formula & system & functional & remark & result \\
\hline
(2×1)-O/W(110) with 1/2 ML of O at 3-fold sites & reaction MoOCl4 → MoOCl3* + Cl*, slab cell with a surface area of 1.13 nm² & rev-vdW-DF2//r2SCAN+rVV10 & r2SCAN+rVV10 missed its lab check on barriers; a structure isn't fully relaxed; includes a rearrangement of the surface & activation energy E$_a$ referenced to the adsorbed state 0.03 eV \\
bare NiAl(110) & reaction MoF6 → MoF5* + F*, 0.92 nm² cell & r2SCAN+rVV10 & this method missed its lab check on barriers; a higher saddle may lie on the way; a lower path may exist; other bonds change too & ΔE$_{TS}$ (vs. separated reactants) -3.19 eV \\
bare Mo(110) surface & H2 adsorbed on a full inhibitor layer of trimethoxy(phenyl)silane (bound by SiPh(OMe)3 → SiC9H13O3* + ½ H2; 1.3 per nm²), slab cell with a surface area of 1.54 nm² & r2SCAN+rVV10 & - & dipole moment change per cell upon adsorption (positive end outward = positive) 0.04 e Å; Φ(with adsorbate) − Φ(without adsorbate) -0.06 eV; zero-point energy (ZPE) contribution to the adsorption energy 0.08 eV; ΔS$_{ads}$ (harmonic, 250 °C, 1 bar) -107 J/(mol K) \\
α-cristobalite SiO2(101) with 4.9 NH2 per nm² & reaction Mo(CO)6 → MoC6O6(NH2)* (in which the surface's Si-N bond parts, with what it took from the surface in brackets), 1.63 nm² cell, gas at 10 Pa & transition-state theory on optB88-vdW//r2SCAN+rVV10 & r2SCAN+rVV10 missed its lab check on sticking probabilities; the slab has a lower form; the surface is metastable, as it has a lower form; with estimated vibrations & common logarithm of the forward reaction rate coefficient (per second, from the adsorbed state) at 250 °C -2.1 \\
clean TiN (100) facet & reaction [C6H6N]* + Mo(CO)6 → [C6H6N]Mo(CO)5* + CO at a full inhibitor layer of aniline (bound by aniline → C6H6N* + ½ H2; 4.5 per nm²), less one molecule per cell,, 1.78 nm² supercell, gas pressure 10 Pa & transition-state theory on rev-vdW-DF2//r2SCAN+rVV10 & not checked against measurements; with estimated vibrations & lg(k$_{rev}$/s⁻¹), T = 250 °C 8.5; log10 of the probability of reaction per gas-surface collision at 250 °C -18.7 \\
bare C54-TiSi2(001) & MoCl5 adsorbed on a full inhibitor layer of ethanol (bound by EtOH → C2H5O* + H*; 5.1 per nm²), 1.57 nm² cell & transition-state theory on r2SCAN+rVV10 & not checked against measurements; the adsorbed precursor is ionized, so this holds only at about one per cell; the slab has a lower form; with estimated vibrations & Arrhenius parameter E$_a$ of molecular desorption at 400 °C 1.37 eV; log10(A$_{des}$ / s⁻¹) for molecular desorption at 400 °C 16.8; log10 of the first-order rate constant for molecular desorption in s⁻¹ at 250 °C 3.6; log10 of the first-order rate constant for molecular desorption in s⁻¹ at 400 °C 6.6; log10 of the first-order rate constant for molecular desorption in s⁻¹ at 550 °C 8.4 \\
amorphous HfO2 with 6.7 OH per nm² & reaction [C2H5O]* + Hf(MeCp)2Me(OMe) → Me* + [C2H5O]Hf(MeCp)2(OMe) (Hf(MeCp)2Me(OMe) = methoxo(methyl)bis(methylcyclopentadienyl)hafnium) at a full inhibitor layer of ethanol (bound by EtOH + OH* → C2H5O* + H2O; 5.9 per nm²), less one molecule per cell,, 1.19 nm² cell, gas at 10 Pa & transition-state theory on r2SCAN+rVV10 & not checked against measurements; from a constrained structure, not a true saddle; one patch of a glass that a learned potential made; with estimated vibrations & log10 of the net rate per site in s⁻¹ at 150 °C, ignoring competing reactions -26.9; log10 of the net rate per site in s⁻¹ at 250 °C, ignoring competing reactions -22.5; log10 of the net rate per site in s⁻¹ at 350 °C, ignoring competing reactions -19.6 \\
amorphous MoO3 with 4.1 OH per nm² (a model of molybdenum's native oxide) & reaction Ru(tmm)(CO)3 → Ru(tmm)(CO)2* + CO (Ru(tmm)(CO)3 = tricarbonyl(trimethylenemethane)ruthenium) at a full inhibitor layer of butanethiol (bound by BuSH + OH* → C4H9S* + H2O; 4.1 per nm²), 1.46 nm² cell & r2SCAN+rVV10 & an unconfirmed saddle; one patch of a glass that a learned potential made & Ru–O distance of the forming or breaking bond in the activated complex 2.70 Å; Ru–C distance of the forming or breaking bond in the activated complex 2.91 Å \\
amorphous Al$_2$O$_3$ with no terminating surface groups & reaction [C6H6N]* + Ru(tmm)(CO)3 → [C6H6N]Ru(tmm)(CO)2* + CO (Ru(tmm)(CO)3 = tricarbonyl(trimethylenemethane)ruthenium) at a full inhibitor layer of aniline (bound by aniline → C6H6N* + H*; 2.7 per nm²), slab cell with a surface area of 1.11 nm² & rev-vdW-DF2//r2SCAN+rVV10 & not checked against measurements; an unconfirmed saddle; one patch of a glass that a learned potential made & ΔE$_{TS}$ (vs. separated reactants) 1.33 eV; activation energy E$_a$ referenced to the adsorbed state 2.20 eV \\
Si(100)-(2×1):Cl with one Cl per dimer atom & reaction Ru(PhEt)(Et-chd) → Ru(PhEt)* + Et-chd (Ru(PhEt)(Et-chd) = (1-ethyl-1,4-cyclohexadiene)(ethylbenzene)ruthenium), 1.18 nm² supercell, gas pressure 10 Pa & transition-state theory on rev-vdW-DF2//r2SCAN+rVV10 & not checked against measurements & Arrhenius activation energy for product desorption into the gas phase at 250 °C 0.40 eV; decadic logarithm of the rate constant for release of the gaseous product from the surface in s⁻¹ at 250 °C 12.7 \\
ruthenium (0001) surface with an ordered (2×2) oxygen adlayer in hcp hollows at 1/4 monolayer coverage & reaction HfCp(NMe2)3 → Hf(C5H5)(NMe2)2* + NMe2* (HfCp(NMe2)3 = (cyclopentadienyl)tris(dimethylamido)hafnium), slab cell with a surface area of 1.01 nm² & rev-vdW-DF2//r2SCAN+rVV10 & not checked against measurements & reaction energy before product desorption, relative to the separated reactants, with the surface annealed -2.37 eV \\
bare Co(0001) & tricarbonyl(trimethylenemethane)ruthenium adsorbed on a full inhibitor layer of butanal (bound by butanal → C4H7O* + ½ H2; 6.1 per nm²), 1.47 nm² cell, gas at 10 Pa & transition-state theory on rev-vdW-DF2//r2SCAN+rVV10 & not checked against measurements; with estimated vibrations & base-10 logarithm of the equilibrium fractional coverage of the intact adsorbate at 250 °C, without reactions -11.4 \\
bare Cu(111) surface & dichlorodimethylsilane adsorbed, slab cell with a surface area of 0.88 nm² & optB88-vdW//r2SCAN+rVV10 & not checked against measurements & adsorption energy of the intact molecule, negative when bound -0.52 eV \\
native oxide of Co metal (wurtzite CoO(0001) model, 5.7 bridging OH groups per nm²) & reaction Ru(tmm)(CO)3 → C7H5O3Ru* + H* (by C-H scission, and then H2O leaves to the gas; Ru(tmm)(CO)3 = tricarbonyl(trimethylenemethane)ruthenium) at a full inhibitor layer of 3-hexyne (bound by hexyne + H* → C6H11*; 2.8 per nm²), 1.40 nm² supercell, gas pressure 10 Pa & transition-state theory on optB88-vdW//r2SCAN+rVV10 & not checked against measurements; an unconfirmed saddle; this method nearly closes the oxide's gap; with estimated vibrations & log10 of the net rate per site in s⁻¹ at 150 °C, ignoring competing reactions -32.3; log10 of the net rate per site in s⁻¹ at 250 °C, ignoring competing reactions -25.5; log10 of the net rate per site in s⁻¹ at 350 °C, ignoring competing reactions -20.9 \\
amorphous TiO2 with 4.1 OH per nm² & TiCl4 adsorbed on a full inhibitor layer of (dimethylamino)trimethylsilane (bound by SiMe3(NMe2) + H* → SiC3H9* + C2H7N; 3.4 per nm²), less one molecule per cell,, 1.46 nm² cell, gas at 10 Pa & transition-state theory on HSE06-D3(BJ)//r2SCAN+rVV10 & not checked against measurements; it binds more strongly between the inhibitors; one patch of a glass that a learned potential made; rates may be too high at low temperature; with estimated vibrations & base-10 logarithm of the equilibrium fractional coverage of the intact adsorbate at 250 °C, without reactions -1.9 \\
H-terminated 4H-SiC(0001) (one H per surface Si atom) & reaction Si-H* + MoCl5 → Si-Cl* + MoHCl4, slab cell with a surface area of 0.98 nm² & r2SCAN+rVV10 & on the hexagonally stacked one of this polytype's two terraces & d$_{TS}$(Si–Cl) of the bond formed in the reaction 2.75 Å; d$_{TS}$(Mo–H) of the bond formed in the reaction 1.90 Å; d$_{TS}$(Si–H) of the bond cleaved in the reaction 1.89 Å; d$_{TS}$(Mo–Cl) of the bond cleaved in the reaction 2.41 Å; lower bound for the imaginary normal-mode frequency of the first-order saddle point 214 cm⁻¹; ΔE$_{ZPE}$ of the transition state with respect to the isolated reactants -0.06 eV \\
bare NiAl(110) versus methylated amorphous SiO2 (a model of SiOCH), with 2.8 Si-CH3 and 1.4 OH per nm² & initial uptake of tricarbonyl(2,3-dimethylbutadiene)ruthenium with no inhibitor, precursor at 10 Pa & transition-state theory on rev-vdW-DF2//r2SCAN+rVV10 (no better than guessing on published processes) & this method missed its lab check on sticking probabilities; first steps on ideal surfaces, not a film's selectivity; one patch of a glass that a learned potential made; the slab may have a lower form; this approach missed its lab check on selectivity; uptake on NiAl(110) may be too high; uptake on SiOCH may be too low & log10 of the uptake rate ratio, NiAl(110) versus SiOCH, 150 °C 14.3 \\
Si$_{0.5}$Ge$_{0.5}$(100)(2×1) at 1 ML H coverage (one H on each dimer atom) & bis(cyclopentadienyl)ruthenium adsorbed, slab cell with a surface area of 1.22 nm² & HSE06-D3(BJ)//r2SCAN+rVV10 & not checked against measurements; one random arrangement of the alloy & adsorption energy of the intact molecule, negative when bound -0.70 eV \\
bare Ta(110) surface & reaction SiMe3(NMe2) → SiMe3* + NMe2* (SiMe3(NMe2) = (dimethylamino)trimethylsilane), slab cell with a surface area of 1.23 nm² & r2SCAN+rVV10 & this method missed its lab check on barriers; a higher saddle may lie on the way; an unconfirmed saddle & activation energy E$_a$ referenced to the adsorbed state 0.50 eV; ΔE$_{TS}$ (vs. separated reactants) -0.71 eV \\
hydroxylated wz-ZnO(0001) slab with a bridging OH surface density of 5.6 nm⁻² & reaction O-H* + Ru(EtCp)2 → O-Ru(EtCp)* + EtCpH (Ru(EtCp)2 = bis(ethylcyclopentadienyl)ruthenium) at a full inhibitor layer of (dimethylamino)trimethylsilane (bound by SiMe3(NMe2) + H* → SiC3H9* + C2H7N; 2.8 per nm²), less one molecule per cell,, slab cell with a surface area of 1.44 nm² & r2SCAN+rVV10 & an unconfirmed saddle; the polar slab has an unscreened field & H–C distance of the forming or breaking bond in the activated complex 1.28 Å; Ru–O distance of the forming or breaking bond in the activated complex 1.99 Å; O–H distance of the forming or breaking bond in the activated complex 1.36 Å; d(Ru–C)_TS, shortest of 5 reacting pairs 2.18 Å; d(Ru–C)_TS, longest of 5 reacting pairs 3.19 Å \\
hydroxylated monoclinic ZrO2(-111), with 4.5 bridging OH per nm² & tetrakis(dimethylamido)zirconium adsorbed on a full inhibitor layer of aniline (bound by aniline + OH* → C6H6N* + H2O; 2.3 per nm²), 1.33 nm² cell & HSE06-D3(BJ)//r2SCAN+rVV10 & not checked against measurements & adsorption energy of the intact molecule, negative when bound -1.13 eV \\
bare Rh(111) & bis(ethylcyclopentadienyl)ruthenium adsorbed on a full inhibitor layer of (dimethylamino)trimethylsilane (bound by SiMe3(NMe2) → SiC5H14N* + ½ H2; 2.0 per nm²), 0.99 nm² cell, gas at 10 Pa & transition-state theory on rev-vdW-DF2//r2SCAN+rVV10 & not checked against measurements; crowded by its periodic images; its electronic state is in doubt; r2SCAN+rVV10's magnetism here may be an artefact; with estimated vibrations & base-10 logarithm of the equilibrium fractional coverage of the intact adsorbate at 250 °C, without reactions -6.0 \\
bare Pt(111) surface & reaction Hf(NMe2)4 → Hf(NMe2)3* + NMe2* (Hf(NMe2)4 = tetrakis(dimethylamido)hafnium) at a full inhibitor layer of butylphosphonic acid (bound by BuPO3H2 → PC4H10O3* + ½ H2; 4.8 per nm²), less one molecule per cell,, 1.67 nm² supercell, gas pressure 10 Pa & transition-state theory on optB88-vdW//r2SCAN+rVV10 & not checked against measurements; a surface atom is drawn up, over an unknown barrier; from a constrained structure, not a true saddle; the reference layer relaxed to a lower form; with estimated vibrations & common logarithm of the forward reaction rate coefficient (per second, from the adsorbed state) at 250 °C -28.5 \\